Calculated properties

crystal & space group & functional & result \\
\hline
La3CrS6 & Pnnm & r²SCAN & ⟨q_Bader⟩(La) 1.91 e; ⟨q_Bader⟩(Cr) 1.42 e; ⟨q_Bader⟩(S) -1.19 e \\
Ca2TeBr2 & P-3m1 & r2SCAN+rVV10 & ⟨q_Bader⟩(Ca) 1.52 e; ⟨q_Bader⟩(Te) -1.45 e; ⟨q_Bader⟩(Br) -0.80 e \\
TiPd8Zn2 & Immm & r²SCAN & ⟨q_Bader⟩(Ti) 1.60 e; ⟨q_Bader⟩(Pd) -0.33 e; ⟨q_Bader⟩(Zn) 0.50 e \\
Fe(SO4)2 & C2/m & r2SCAN+U+rVV10 & ⟨q_Bader⟩(Fe) 2.08 e; ⟨q_Bader⟩(S) 4.11 e; ⟨q_Bader⟩(O) -1.29 e \\